Simulation summary

1. Si-Cl bond cleavage in SiH$_{2}$(SiH$_{3}$)-Cl (cluster model of halogen-etched Si) by aqueous OH⁻, 3 more waters included explicitly, 1 mol dm⁻³ etchant, proceeds directly with no adduct: ωB97M-V/C-PCM//B3LYP-D4 (remark: this method missed its lab check) Gibbs energy change ΔG for forming the prereaction complex from the separated reactants at 25 °C 33.6 kJ mol⁻¹, Gibbs free energy of the product complex relative to the separated reactants at 25 °C -97.2 kJ mol⁻¹